PBEsol run on Li5AuO4 (space group C2/m), P atom occupying an O lattice site, 1 of 16 replaced finished: substitution energy = 5.22 eV
mBEEF run on YCuAl2 (space group C2/m), Ta atom occupying an Y lattice site (20-fold site), 1 of 9 replaced (remark: doubtful: it includes the strain energy of another functional's geometry) finished: substitution energy = 2.97 eV
rVV10 run on Sb4AsTe7 (space group P-3m1), Si atom occupying an As lattice site, 1 of 4 replaced finished: substitution energy = 0.13 eV
r²SCAN+SOC run on K2ZnGe2O6 (space group C222_1), In atom occupying a Zn lattice site, 1 of 4 replaced (remark: doubtful: it includes the strain energy of another functional's geometry) finished: substitution energy = 1.70 eV
HSE06 run on Nb2VCN2 (space group Pm), P atom occupying a C lattice site (site 1 of 2), 1 of 4 replaced finished: substitution energy = 0.37 eV
SCAN+rVV10 run on Ta5NbN3 (space group R3), Sb atom occupying a Ta lattice site (site 3 of 3), 1 of 20 replaced (remark: doubtful: it includes the strain energy of another functional's geometry) finished: substitution energy = 3.24 eV
PBEsol run on Ta5As2P3 (space group P-6m2), B substituting for P (site 2 of 2), 1 in 9 finished: substitution energy = 2.54 eV
PBEsol run on Al2O3 (space group Pbcn), Te substituting for Al, 1 in 16 finished: substitution energy = 9.61 eV
MACE-MPA-0 (machine-learned potential) run on Cs2SnHgBr6 (space group Fm-3m), In atom occupying a Sn lattice site, 1 of 4 replaced finished: substitution energy = -0.34 eV
GAM run on TiWMoAl9 (space group Fmm2), Si atom occupying an Al lattice site (next to 8 Al, 1 Mo, 1 Ti and 2 W), 1 of 27 replaced (remark: doubtful: it includes the strain energy of another functional's geometry) finished: substitution energy = -0.18 eV
HSE06 run on TeO2 (tellurium dioxide) (space group C2/c), Se atom occupying a Te lattice site, 1 of 8 replaced (remark: doubtful: it includes the strain energy of another functional's geometry) finished: substitution energy = 1.31 eV
N12 run on Zr4S2Se5Te (space group P3m1), O atom occupying a S lattice site (site 1 of 2), 1 of 6 replaced (remark: doubtful: it includes the strain energy of another functional's geometry) finished: substitution energy = -2.40 eV